First-principles data

Y$_{4}$Ti$_{3}$GeO$_{14}$ in R$\bar{3}$m by r²SCAN → modulus of elasticity in shear 115 GPa, Young's modulus E 290 GPa